Calculated properties

compound, case, theory, remark, result
gaseous Si(O)MeCl, name: chloro(methyl)oxosilicon, binary-encounter-Bethe (BEB) theory on G0W0 levels//ωB97X-D3(BJ), this method missed its lab check, maximum of the total ionization cross section σ_ion(E) for electron collisions 10.7 Å²
N dangling bond (back-bonded to two Ga and one Al) near the Al2O3/Al0.25Ga0.75N(0001) interface, "1.1 Å into the Al0.25Ga0.75N from interface 2, the N face, (000-1), of Al0.25Ga0.75N against Al2O3, total charge 0, reaction: N-H → bare N + H on a nearby anion", HISS, one path at one site in one model; not checked against measurements, forward energy barrier 2.28 eV; reverse barrier 0.12 eV; energy of the final state relative to the initial state 2.16 eV
"SiH2I2(ads) → SiHI2(ads) + H(ads) on NbSi2(10-12) (Si termination, I precoverage 5.2 nm⁻²)", slab area 1.53 × 10⁻¹⁴ cm² per cell, optB88-vdW//rev-vdW-DF2, the same calculation in rev-vdW-DF2 missed its lab check on clean surfaces' barriers; the surface itself rearranges, barrier height from the adsorbed reactant to the transition state 0.76 eV; activation barrier for the back reaction starting from separately adsorbed products 0.92 eV
reaction Ru(tmm)* → Ru(CH2C(CH)CH2)* + H* on Al/Ru-terminated RuAl(110), tmm: trimethylenemethane, harmonic transition-state theory on RPBE//rev-vdW-DF2, -, "decadic logarithm of the forward rate coefficient in s⁻¹ at 200 °C 10.7; decadic logarithm of the forward rate coefficient in s⁻¹ at 300 °C 11.1; decadic logarithm of the forward rate coefficient in s⁻¹ at 400 °C 11.5; log10 of the reverse rate coefficient in s⁻¹ per surface site at 300 °C, for unit coverages of the reacting species 9.1"
gas-phase dissociative ionization e⁻ + GaMe3(NHMe2) → GaMe3⁺ + HNMe2 + 2 e⁻, -, CCSD(T)//ωB97X-D3(BJ), not checked against measurements, thermochemical reaction threshold ΔE(0 K) 9.61 eV
elementary step Ti(CH3)Cl3* ⟶ TiCl3* + CH3* on Al3Ti(110) (Al termination) precovered with 5.7 C2H5/nm², slab area 1.4 × 10⁻¹⁴ cm² per cell, RPBE//rev-vdW-DF2, "the program warned about an electronic state; the layer rearranges into a higher form than its reference, and a lower one may exist; a lower path may have been missed; only an estimate, as no saddle converged", "apparent activation barrier, referenced to the gas-phase reactant 3.18 eV"
six-coordinated surface site of ScF3(100), "ligand transfer F* + AlCl(CH3)2 → CH3* + AlFCl(CH3), which hands CH3 to a top Sc atom (originally bonded to 6 F), periodic surface cell, 1.62 nm² in area", r2SCAN+rVV10, not checked against measurements, "reactant adsorption energy before reaction (negative means binding) -2.39 eV; energy of reaction between the separated reactants and the separated products 0.70 eV; reaction energy with products still adsorbed, relative to the separated reactants -2.19 eV; energy change on desorption of the gaseous product 2.89 eV"
diamond (carbon), "platinum on a lattice site (Pt_C), charge +1, spin 1/2, about C3v symmetry, nucleus: C with 4 C at 1.49 to 1.56 Å, 4.35 Å from the atom with the most spin, mean of 3 alike", HSE06, -, ¹³C Fermi contact term a 8.71 MHz; b(¹³C) (where A∥ = a + 2b) 1.75 MHz; atomic spin population (Voronoi partitioning) 0.017 electrons; net s-electron spin within the atom's projector augmented-wave sphere 0.001 electrons; PAW-sphere p spin population of the atom 0.006 electrons